Simulation summary

- AlCTi₂ (P6₃/mmc), O at a vacancy trap on the Ti sublattice, O adjacent to 3 Ti, after one Al hops from its regular site into the Ti vacancy: RPBE on rescaled r2SCAN geometries (remark: not checked against measurements; the lone vacancy reconstructs, with one Al atom moved from its own site to a site of Ti) binding energy of interstitial O to the vacancy (positive if they attract, without zero-point energy) 0.69 eV, binding energy of interstitial O to the vacancy (positive if they attract, with zero-point energy from r2SCAN) 0.69 eV
- the reaction CHCCHCHCO* → CCHCHCO* + CH* on Mo(110): r2SCAN+rVV10//rev-vdW-DF2 (remark: not checked against measurements) reaction energy (each species adsorbed separately) -0.27 eV
- amorphous InGaZnO4 of low density (4.75 g/cm³), In atom (neighbours O at 2.11, 2.13, 2.16 and 2.31 Å; nearest metal Zn at 2.77 Å; 2.84 Å from the defect) with the most spin in its sphere at an O vacancy (charge +1; the missing O was bonded to 2 In, 1 Ga and 1 Zn; nearest metals Ga at 1.9 Å, Zn at 2.4 Å, In at 2.7 Å, In at 2.8 Å and Zn at 3.4 Å): LAK on r2SCAN geometries (remark: not checked against measurements; a learned potential made the glass; the isotropic part lacks core polarization; this form is never the stable one in HSE06) isotropic ¹¹⁵In hyperfine coupling 2634 MHz, principal ¹¹⁵In hyperfine value (smallest in size) 2550 MHz, principal ¹¹⁵In hyperfine value (middle in size) 2558 MHz, principal ¹¹⁵In hyperfine value (largest in size) 2795 MHz
- 4H-CSi, Li_{C}, Wyckoff 2a site, 4-fold coordinated by Si, mean neighbour distance 1.89 Å: DFT-HSE06 (remark: a charge may not be stable) zero phonon line (electron capture at charge +2) 1.69 eV, relaxation energy (electron capture at charge +2) 0.56 eV, mean phonon energy (electron capture at charge +2) 54 meV, lower bound on the Huang Rhys factor (electron capture at charge +2) 10.5, classical barrier to nonradiative capture (electron capture at charge +2) 0.57 eV, emission peak if radiative (electron capture at charge +2) 1.13 eV
- O-vacancy defect near the interface of an amorphous SiO₂ film on amorphous InGaZnO₄, 5.5 Å into the amorphous SiO2 from interface 1, total charge 0, reaction: Si-Si + H2 → Si-H + H-Si: DFT-HSE06 (remark: one path at one site in one model; may include a change elsewhere in the stack; not checked against measurements) energy of the initial state relative to the neutral site alone and H2 in the gas 0.01 eV, energy of the transition state relative to the neutral site alone and H2 in the gas 2.33 eV, energy of the final state relative to the neutral site alone and H2 in the gas -0.29 eV
- diamond cubic Si (Fd-3m), interstitial Al, net spin 1 μB at charge +2 and 0 μB at charge +1: DFT-r2SCAN (remark: one charge would lose its carrier to a band; this method missed its lab check) transition level above valence band (+2/+1) -0.03 eV, transition level below conduction band (+2/+1) 0.80 eV [observed: Si (Fd-3m): defect level above the valence band 0.17 eV (for Al, interstitial Al, double donor, second donor level (+/++))]
- gas-phase reaction V(NHMe)4 → VH(NHMe)3 + HN=CH2: transition-state theory on CCSD(T)//PBE0-D3(BJ) (remark: not checked against measurements; the saddle lies below the separated products) log10 of the high-pressure rate constant in s⁻¹ (200 °C) -6.5, log10 of the high-pressure rate constant in s⁻¹ (300 °C) -2.9, log10 of the high-pressure rate constant in s⁻¹ (400 °C) -0.5
- adsorbed CH₂C(CH)OH on Ru(0001): RPBE//rev-vdW-DF2 (remark: the same calculation in rev-vdW-DF2 missed its lab check) formation energy (against CH4(g), H2O(g) and H2(g)) 3.98 eV
- a-SiO₂ (4.1 OH/nm²), reaction O-H* + HfCp(NMe2)3 → O-Hf(C5H5)(NMe2)2* + HNMe2 (HfCp(NMe2)3 = (cyclopentadienyl)tris(dimethylamido)hafnium) at a full inhibitor layer of butylphosphonic acid (bound by BuPO3H2 + OH* → PC4H10O3* + H2O; 3.4 per nm²), A = 1.45 nm² per cell: ωB97M-V//r2SCAN+rVV10 (remark: not checked against measurements; from a constrained structure, not a true saddle; one patch of a glass that a learned potential made; the slab has a lower form; the true top may be higher) transition-state energy (relative to the separated reactants) 0.99 eV, activation barrier (from the adsorbed state) 1.94 eV, shift of the transition-state energy by the inhibitor (inhibited less uninhibited surface, each at its best site) 2.71 eV
- adsorbed CH₃NHCH on W(110): optB88-vdW//rev-vdW-DF2 (remark: the same calculation in rev-vdW-DF2 missed its lab check) formation energy (against CH4(g), NH3(g) and H2(g)) 0.83 eV
- NV₂ (P-31m), H at a vacancy trap on the V sublattice: r2SCAN+rVV10 on rescaled r2SCAN geometries (remark: not checked against measurements) log10 of the vacancies per host atom needed to trap half of the H (100 °C) -3.5, log10 of the vacancies per host atom needed to trap half of the H (400 °C) -2.4, log10 of the vacancies per host atom needed to trap half of the H (800 °C) -1.8
- gaseous Ru(iPr-amd)2(CO)2, iPr-amd: N,N'-diisopropylacetamidinato: PBE0-D3(BJ) shortest Ru-N distance (centre to ligand) 2.091 Å, longest Ru-N distance (centre to ligand) 2.142 Å, Ru-C distance (centre to ligand) 1.853 Å, intrinsic atomic orbital charge on the central Ru 0.81 e, Bader charge on the central Ru 1.22 e
- ion-pair production in the gas phase (e + ZrH₃Cl → ZrH₃⁺ + Cl⁻ + e): ωB97M-V//ωB97X-D3(BJ) (remark: not checked against measurements) thermochemical threshold energy at 0 K 9.09 eV
- Gd,Nb-codoped polar orthorhombic HfO₂ (Pca2₁) with 3.12% Gd and 3.12% Nb on the cation sites, σ = 0, Hf₃₀GdNbO₆₄ SQS (one configuration), monodomain, direction 1 = longest axis, direction 3 = +P defined from the fluorite structure: r2SCAN+rVV10 clamped-ion piezoelectric constant e33 0.63 C/m², internal-strain part of the piezoelectric constant e33 -2.08 C/m², clamped-ion elastic constant C33 450 GPa
- Ti(NH₃)I₄* → Ti(NH₃)I₃* + I* on N/Ti-terminated TiN(100): harmonic transition-state theory on rev-vdW-DF2 (remark: this method missed its lab check on barriers) log10 of the forward rate constant in s⁻¹ (200 °C) 6.9, log10 of the forward rate constant in s⁻¹ (300 °C) 7.9, log10 of the forward rate constant in s⁻¹ (400 °C) 8.5, log10 of the backward rate constant in s⁻¹ (300 °C, per site at unit coverages) 9.7
- 180° polarization domain wall on (10-10) in wurtzite-structure Al₀.₈₃₃B₀.₁₆₇N, IDB* boundary (zigzag), random-alloy model with 216 sites, one configuration only: r2SCAN+rVV10 lattice constant a (of a single domain) 3.022 Å, lattice constant c (of a single domain) 4.840 Å